Simulation summary

r²SCAN with spin-orbit coupling gives BSeTa (space group R-3m) an E_inv (r2SCAN, negative for inverted bands) of 0.17 eV.
DFT-r2SCAN gives Ca2O7Ta2 (space group C2/m) a calculated E_g of 5.1 eV.
DFT-r2SCAN gives Mo13Nb3 (space group R-3m) a ρ of 9.89 g/cm³, an E_compound − E_competing phases of 7 meV atom⁻¹, a cohesion energy of 5.83 eV per atom and a DOS(E_F) of 0.51 per eV per atom.
r²SCAN with the gap of HSE06, with independent particles gives Rb3Ag3Bi2 (space group R-3m) an imaginary refractive index k of the film at 248 nm of 1.63 and a film refractive index at 248 nm of 1.41.